r2SCAN meta-GGA gives tetragonal ordered Mg0.4Zn0.6Se0.2S0.8 [I-4m2] a volume of 21.4 Å³ per atom.

r2SCAN+rVV10 predicts that a cubic Zr3Cd2O(210) slab [P4_132] has a work function of 3.61 eV.

r2SCAN+rVV10 gives In5As3Se3 [Pmm2] a volume of 29.0 Å³ per atom.

r2SCAN meta-GGA gives DyFe4Si2 [Pnnm] a density of 7.40 g/cm³, an energy above competing phases of 21 meV/atom and a states at Fermi level of 0.42 per eV per atom.

r2SCAN+rVV10 gives rhombohedral HgAlSbTe [R3m] a lattice thermal conductivity along a at 300 K by the Boltzmann equation in r2SCAN of 1.98 W/(m K), a lattice thermal conductivity along b at 300 K by the Boltzmann equation in r2SCAN of 1.98 W/(m K), a lattice thermal conductivity along c at 300 K by the Boltzmann equation in r2SCAN of 1.00 W/(m K), a free path beyond which half of the heat is carried at 300 K by the Boltzmann equation in r2SCAN of 12.6 nm, a mean lattice thermal conductivity with one isotope of each element at 300 K by the Boltzmann equation in r2SCAN of 1.66 W/(m K) and a share of the heat-carrying phonons' scattering that is by four-phonon collisions at 300 K by the Boltzmann equation in r2SCAN of 31.0 %.

r2SCAN meta-GGA predicts that orthorhombic Sc4MgIn3 [Pmma] has a bulk modulus of 68 GPa.

r2SCAN meta-GGA predicts that an orthorhombic Mg2Pd6P(121) slab [Immm] has a work function of 4.43 eV.

Boltzmann equation in r2SCAN+U gives monoclinic NaCuO2 [C2/m] (temperature: 300, grain: 20) a mean lattice thermal conductivity at 300 K by the Boltzmann equation in r2SCAN+U of 18.45 W/(m K), a lattice thermal conductivity in its worst direction at 300 K by the Boltzmann equation in r2SCAN+U of 5.88 W/(m K), a ratio of the best direction's lattice thermal conductivity to the worst's at 300 K by the Boltzmann equation in r2SCAN+U of 6.77, a mean width of the phonons, as a share of their frequency, at 300 K by the Boltzmann equation in r2SCAN+U of 1.85 %, a share of the lattice thermal conductivity that is tunnelling between modes at 300 K by the Boltzmann equation in r2SCAN+U of 1.16 % and a mean lattice thermal conductivity in r2SCAN+U at 300 K in grains of 20 nm of 8.77 W/(m K).

Boltzmann equation in r2SCAN, with Cd's mass set to 200.6 gives cubic Cd3BeTe4 [P-43m] (temperature: 300, mass of: Cd, mass: 200.6) a mean lattice thermal conductivity at 300 K by the Boltzmann equation in r2SCAN, with one element's mass changed of 3.61 W/(m K), a lattice thermal conductivity in its best direction at 300 K by the Boltzmann equation in r2SCAN, with one element's mass changed of 3.61 W/(m K), a lattice thermal conductivity in its worst direction at 300 K by the Boltzmann equation in r2SCAN, with one element's mass changed of 3.61 W/(m K), a ratio of the best direction's lattice thermal conductivity to the worst's at 300 K by the Boltzmann equation in r2SCAN, with one element's mass changed of 1.00, a mean lattice thermal conductivity with one isotope of each element at 300 K by the Boltzmann equation in r2SCAN, with one element's mass changed of 3.69 W/(m K) and a mean width of the phonons, as a share of their frequency, at 300 K by the Boltzmann equation in r2SCAN, with one element's mass changed of 1.41 %.

r2SCAN meta-GGA predicts that a rhombohedral Hf2AsTe2(0001) slab [R-3m] has a surface energy of 0.05 J/m².

derived from Berry phases for the Born charges (r2SCAN+U) predicts that monoclinic Ni2V4O9 [Cc] has a largest principal Born charge of V of 8.65 e.

r2SCAN+U predicts that triclinic La3Mo2O10 [P1] (remark: the magnetic order is undecided) has a largest atomic moment of 0.48 μB, a magnetisation of 0.05 T and a lead of parallel spins over the best other order of 0.0 meV per magnetic atom.